{"formula": "Ca2ScAg3", "sg": "P4/mmm", "xc": "r2SCAN meta-GGA", "near-Fermi-level density of states (DOS, window half-width ≈ 0.2 eV) [states/eV per atom]": 0.712, "intraband plasma frequency ω_p (isotropic average) [eV]": 4.967, "in-plane Drude plasma frequency [eV]": 5.327, "Drude ħω_p (c-axis component) [eV]": 4.155, "bulk resistivity × MFP, directional mean [10⁻¹⁶ Ω m²]": 11.84, "basal-plane ρλ [10⁻¹⁶ Ω m²]": 10.70}
{"formula": "BaLaCu2As2", "sg": "P-3m1", "xc": "r2SCAN meta-GGA", "heat of formation [eV per atom]": -0.99}
{"formula": "ZrGeO4", "sg": "I41/amd", "xc": "optPBE-vdW", "heat of formation [eV per atom]": -2.75}
{"formula": "NbWCN", "sg": "I41md", "xc": "PBEsol+DMFT", "largest local d moment surviving at long times in the paramagnet [μB]": 0.031, "maximum instantaneous local moment of a d shell [μB]": 1.616, "quasiparticle mass enhancement": 1.035}
{"formula": "RbNaTeCl6", "sg": "P312", "case": "-2.4% uniaxial strain along [1-100]", "xc": "HSE06 hybrid DFT", "theoretical band gap [eV]": 3.95}
{"formula": "C3GeSi6", "sg": "R3m", "xc": "HSE06 hybrid DFT", "V/N [Å³ per atom]": 13.9}
{"formula": "Mg2Pd3Sn", "sg": "C2/m", "xc": "r2SCAN meta-GGA", "theoretical band gap [eV]": 0.00}
{"formula": "In3GaP4", "sg": "Pmm2", "xc": "DFT-LDA", "remark": "doubtful: it includes the strain energy of another functional's geometry", "heat of formation [eV per atom]": -0.24}